ScNi2Cu (space group I4/mmm)
functional: r2SCAN meta-GGA
bare conduction-electron plasma energy E$_p$: 4.46 eV
lowest of the three principal unscreened plasma energies: 3.98 eV
lowest-energy plasmon: 13.39 eV
plasmonic FOM (−Re ε/Im ε) at 633 nm: 0.19
solar absorptance of an opaque sample: 39 %
T$_{vis}$ of a 10 nm film: 21 %

GaLi$_4$O$_6$Rh (space group C2, monoclinic)
functional: r2SCAN meta-GGA
E$_f$: -1.8 eV/atom

Gd5Tc2O12 (space group C2/m)
functional: r2SCAN shifted to the HSE06 gap
computed E$_{onset}$ − E$_g$: 0.09 eV
photon energy hν at the 10 per micron onset of direct absorption: 1.30 eV
direct absorption coefficient at 589 nm: 0.00 per μm
maximum theoretical PV efficiency for a 0.5-micrometer-thick absorber (direct absorption only): 15.0 %

B$_2$Ir$_3$Tm (space group P6/mmm, hexagonal)
functional: r2SCAN meta-GGA
mean Tm Bader volume: 13.7 Å3
mean Ir Bader volume: 17.2 Å3
mean B Bader volume: 6.9 Å3

ScTe$_3$Y (space group P2$_1$/m, monoclinic)
functional: r2SCAN+rVV10
mean Y Bader volume: 16.4 Å3
mean Sc Bader volume: 11.9 Å3
mean Te Bader volume: 44.7 Å3

Zn3CrN4 (space group Pmn21)
functional: HSE06 hybrid DFT
computed smallest valence-to-conduction band separation at the same k-point: 2.56 eV
bandgap calculated with spin–orbit coupling (SOC): 2.12 eV

Cu$_4$MnZr (space group F$\bar{4}$3m, cubic)
functional: r2SCAN meta-GGA
11 component of the elastic stiffness tensor in Voigt notation: 216 GPa
12 component of the elastic stiffness tensor in Voigt notation: 100 GPa
44 component of the elastic stiffness tensor in Voigt notation: 71.9 GPa

TiS$_2$ (titanium disulfide) (space group R$\bar{3}$m, rhombohedral)
functional: r2SCAN+rVV10
m$_e$*: 0.69 m_0
measured: TiS2 (C6 (CdI2 type), P-3m1): electron mass = 1.5 m_e (9e+20 carriers per cm³, 298 K, n-type, slightly Ti-rich)

Ba$_2$Cd (space group I4/mmm, tetragonal)
functional: r2SCAN+rVV10
occupation n_5p per Ba atom: 6.0
Ba 5p-band center vs. E$_F$ (occupied states): -14.41 eV
occupation n_4d per Cd atom: 10
Cd 4d-band center vs. E$_F$ (occupied states): -8.87 eV

Ba2CuTaS6 (space group P-3m1)
functional: r2SCAN meta-GGA
magnetic moment: 0.0 μB per atom

Sr$_2$FeWO$_6$ (strontium iron tungstate) (space group P$\bar{1}$, triclinic)
functional: r2SCAN+U
hole effective mass at 3° from [1$\bar{1}$$\bar{1}$]: 16 m_0
m* of holes at 2° from the a-axis: 25 m_0

Sr2PdGe2 (space group C2/m)
functional: r2SCAN meta-GGA
zz component of the Pd electric-field-gradient tensor in its principal axis system: 13.3 ×10²¹ V/m²
asymmetry parameter η of the Pd EFG tensor: 0.22
absolute value of eQV_zz/h at the palladium nucleus: 212 MHz
highest nuclear quadrupole resonance frequency of palladium: 62.9 MHz

CrMgO$_6$Si$_2$ (space group C2/c, monoclinic)
functional: r2SCAN+U
zz component of the Mg electric-field-gradient tensor in its principal axis system: -0.75 ×10²¹ V/m²
asymmetry parameter η of the Mg EFG tensor: 0.22
absolute value of eQV_zz/h at the magnesium nucleus: 3.60 MHz
highest nuclear quadrupole resonance frequency of magnesium: 1.07 MHz
zz component of the Cr electric-field-gradient tensor in its principal axis system: 4.73 ×10²¹ V/m²
asymmetry parameter η of the Cr EFG tensor: 0.85

Cl$_2$HfO$_6$P$_2$ (space group P$\bar{3}$m1, trigonal)
functional: r2SCAN+rVV10
binding energy per atom relative to free atoms (SOC included): 5.55 eV/atom

C14H16O3S (space group P-1)
functional: r2SCAN+rVV10
occupation n_3p per S atom: 4.0
occupied S 3p band center relative to the valence band maximum: -2.51 eV

ordered Mg$_{0.5}$Zn$_{0.5}$Te (space group P$\bar{4}$m2, tetragonal)
functional: r2SCAN+rVV10 shifted to the HSE06 gap
zero-frequency electronic refractive index: 2.49
clamped-ion dielectric permittivity ε(∞): 6.18
real part of the complex refractive index at 589 nm: 2.69
long-wavelength refractive-index anisotropy: 0.010
589 nm birefringence: 0.015
photon energy hν at the 1 per micron onset of direct absorption: 2.59 eV

BiFr$_2$Na (space group P6$_3$/mmc, hexagonal)
functional: r2SCAN+rVV10
zz component of the Fr electric-field-gradient tensor in its principal axis system: -2.75 ×10²¹ V/m²
asymmetry parameter η of the Fr EFG tensor: 0.00
zz component of the Na electric-field-gradient tensor in its principal axis system: 1.62 ×10²¹ V/m²
asymmetry parameter η of the Na EFG tensor: 0.00
absolute value of eQV_zz/h at the sodium nucleus: 4.08 MHz
highest nuclear quadrupole resonance frequency of sodium: 2.04 MHz

Ba$_2$MoO$_6$Sr (space group Fm$\bar{3}$m, cubic)
functional: r2SCAN shifted to the HSE06 gap
photon energy hν at the 10 per micron onset of direct absorption: 4.13 eV
direct absorption coefficient at 589 nm: 0.00 per μm
maximum theoretical PV efficiency for a 0.5-micrometer-thick absorber (direct absorption only): 0.3 %

Ca4CrN4 (space group P-1)
functional: r2SCAN meta-GGA
shear modulus: 46.2 GPa
Young's modulus of elasticity: 120 GPa
negative ratio of transverse to axial strain: 0.30
density: 3.29 g cm⁻³
bulk modulus: 97.0 GPa
elastic anisotropy index Aᵁ: 1.1

AgCl$_6$Cs$_2$Gd (space group Fm$\bar{3}$m, cubic)
functional: r2SCAN+rVV10
mean Cs Bader volume: 38.8 Å3
mean Ag Bader volume: 18.4 Å3
mean Gd Bader volume: 15.8 Å3
mean Cl Bader volume: 32.1 Å3

AuMg$_2$Zn$_6$ (space group C2/m, monoclinic)
functional: r2SCAN meta-GGA
real relative permittivity (n² − k²) at 633 nm: -15
imaginary dielectric function ε$_2$(633 nm): 29

RuYZr (space group P$\bar{6}$2m, hexagonal)
functional: r2SCAN meta-GGA
occupation n_4d per Y atom: 1.9
Y 4d-band center vs. E$_F$ (occupied states): -1.96 eV
occupation n_4d per Zr atom: 3.0
Zr 4d-band center vs. E$_F$ (occupied states): -1.94 eV
occupation n_4d per Ru atom: 7.5
Ru 4d-band center vs. E$_F$ (occupied states): -2.14 eV

Au$_3$BaH$_6$K (space group R3, rhombohedral)
functional: r2SCAN meta-GGA
computed smallest direct gap including spin–orbit coupling (SOC): 2.58 eV

S$_3$Tl$_4$ (space group P2$_1$/c, monoclinic)
functional: r2SCAN+rVV10 shifted to the HSE06 gap
zero-frequency electronic refractive index: 3.18
clamped-ion dielectric permittivity ε(∞): 10.1
real part of the complex refractive index at 589 nm: 3.77
long-wavelength refractive-index anisotropy: 0.194
589 nm birefringence: 0.333
photon energy hν at the 1 per micron onset of direct absorption: 1.42 eV